Calculated properties

Within DFT-PBEsol, Ni1 Re1 Sb1 [F-43m] is found to have a heat of formation of 0.6 eV atom⁻¹.
A 2D sheet of P1 Pb1 Se3 was studied in PET-OMAD-S (machine-learned potential), where its heat of formation equals -0.3 eV atom⁻¹.
InBN2 [P-6m2] was studied in optB88-vdW, where its heat of formation equals 1.1 eV atom⁻¹.
La1 Ru3 Si2 [P6/mmm] was studied in PET-MAD-S 1.6 (machine-learned potential), where its heat of formation equals -0.7 eV atom⁻¹.
Nb4TiN5 [I4/mmm] was studied in DFT (LDA) (remark: doubtful: it includes the strain energy of another functional's geometry), where its heat of formation equals -1.6 eV atom⁻¹.
Within PBE+D3, Al2 In4 N3 Sb3 [P3m1] is found to have a heat of formation of 0.2 eV atom⁻¹.
C2 Si1 W1 [P3m1] was studied in DFT-PBE, where its heat of formation equals 0.2 eV atom⁻¹.
Ag1 K1 N2 Pb1 [P-4m2] was studied in PET-MAD-S 1.6 (machine-learned potential), where its heat of formation equals 0.8 eV atom⁻¹.
Within PET-OMat-S (machine-learned potential), Hf2CrMoN4 [P4mm] (remark: not the ground state) is found to have a heat of formation of -1.1 eV atom⁻¹.
Cd1 Te1 was studied in DFT-PBE, where its heat of formation equals -0.5 eV atom⁻¹. When it is measured, the formation enthalpy is -100 kJ/mol (zincblende).
Cu1 Fe1 Nb1 O4 [P4322] was studied in PBE+U, where its heat of formation equals -2.0 eV atom⁻¹.
Within MACE-MPA-0 (machine-learned potential), SnZnSSe [Pmc21] (remark: doubtful: it includes the strain energy of another functional's geometry) is found to have a heat of formation of -0.5 eV atom⁻¹.